{"formula": "AlMg(101̄0) surface", "sg": "R3̄m, no. 166", "case": "9.6-Å-thick slab", "xc": "PBE", "mean distance to the closest neighbouring atom [angstrom]": 2.868, "separation of the film's two opposite outermost atomic planes [angstrom]": 8.408, "minimum atomic pair distance r_min [angstrom]": 2.764}
{"formula": "ε-NTi₂(001) surface", "case": "7.5-Å-thick slab", "xc": "LDA", "remark": "doubtful: it includes the strain energy of another functional's geometry", "specific surface energy [J m-2]": 3.2}
{"formula": "NbRu₃", "sg": "P4/mmm, no. 123", "case": "-1.6% biaxial strain in the (001) plane", "xc": "LDA", "near-Fermi-level density of states (DOS, window half-width ≈ 0.4 eV) [states/eV per atom]": 1.065}
{"formula": "HfSeSn₂Te₅", "case": "sheet", "xc": "PBE", "near-Fermi-level density of states (DOS, window half-width ≈ 0.4 eV) [states/eV per atom]": 0.312}